formula & symmetry & case & theory & remark & defect formation enthalpy ΔH$_f$ [eV] \\
\hline
Fe11Co2Pt2Ni & Pmm2 & neutral Fe vacancy (next to 8 Fe), 32-atom cell, from the pure elements & SevenNet-l3i5 (machine-learned potential) & - & 1.38 \\
calcium titanium platinum silicide (Ca$_2$TiPt$_3$Si$_4$) & P-4m2, no. 115 & neutral interstitial Si, 30-site supercell, all Δμ = 0 relative to the elemental phases & BEEF-vdW & doubtful: it includes the strain energy of another functional's geometry & 2.05 \\
Pt$_4$SSe$_4$Te$_3$ & Cm, no. 8 & neutral Se monovacancy (site 4 of 4), 24-site supercell, all Δμ = 0 relative to the elemental phases & r²SCAN+rVV10 & - & 1.89 \\
CaFeTeO6 & P312 & neutral Ca interstitial, 27-atom cell, from the pure elements & DFT (LDA) & doubtful: it includes the strain energy of another functional's geometry & -3.11 \\